Cu₄NiGa₃Te₈ (space group P-4), (102) slab, slab: large / r2SCAN meta-GGA / hydrogen adsorption energy calculated with the r²SCAN functional: 0.14 eV / r²SCAN adsorption energy of CO: -1.07 eV / difference in adsorption energy (H minus CO) at the r2SCAN level: 1.20 eV
Fe3B4 (space group Immm), (010) surface, slab: large / r2SCAN meta-GGA / hydrogen adsorption energy calculated with the r²SCAN functional: -0.01 eV
NbIr₅Sn₂ (space group I4/mmm), (001) slab, slab: large / r2SCAN meta-GGA / hydrogen adsorption energy calculated with the r²SCAN functional: -0.29 eV
Ta₅WCrC₅ (space group Cmmm), (010) slab, slab: large / r2SCAN meta-GGA / hydrogen adsorption energy calculated with the r²SCAN functional: -0.25 eV
Ti₃CrC₄ (space group Cmmm), (021) slab, slab: large / r2SCAN meta-GGA / hydrogen adsorption energy calculated with the r²SCAN functional: -0.30 eV / sulfur adsorption energy calculated with the r²SCAN functional: -1.04 eV / E_ads(H) − E_ads(S) (r2SCAN): 0.73 eV
Ti₂ZnSb₃ (space group P-4m2), (001) slab, slab: large / r2SCAN meta-GGA / hydrogen adsorption energy calculated with the r²SCAN functional: -0.07 eV / r²SCAN adsorption energy of CH₃: 0.64 eV / difference in adsorption energy (H minus CH₃) at the r2SCAN level: -0.72 eV
CsNiPd₁₄BS₂ (space group P1), (001) slab / r2SCAN meta-GGA / hydrogen adsorption energy calculated with the r²SCAN functional: -0.18 eV
Pd₂PtB (space group Pnma), slab: large / r2SCAN meta-GGA / hydrogen adsorption energy calculated with the r²SCAN functional: -0.33 eV